When TaSi2 on Si(110), with segregated B is calculated with r2SCAN with HSE06 band edges (remark: this method failed its lab check), the electron barrier is 0.42 eV and the hole barrier is 0.70 eV.